compound & symmetry & theory & remark & minimum optical phonon frequency ω_min at the Γ point (imaginary modes negative) [cm^-1] \\
\hline
V2AlN & P63/mmc & PET-OMat-S (machine-learned potential) & - & 95.12 \\
Y2CuGa & Fm-3m, cubic & PBEsol & - & 71.74 \\
Y2PtSi & Amm2, orthorhombic & PET-OMAD-S (machine-learned potential) & - & 104.2 \\
Mo5Ag & C2/m, monoclinic & EAM (force field) & - & 135.1 \\
AgCd2AlSe4 & I-42m, tetragonal & PBEsol & - & 32.95 \\
Mg4Sc5Ni & P4/mmm, tetragonal & SevenNet-0 (machine-learned potential) & doubtful: it relaxed to a cell whose proportions differ from the given one's by over 8% & 45.92 \\
Ca2AgIn & Pmma, orthorhombic & SevenNet-0 (machine-learned potential) & - & 21.84 \\
SrTcO3 & C2/m, monoclinic & PBEsol & - & 99.06 \\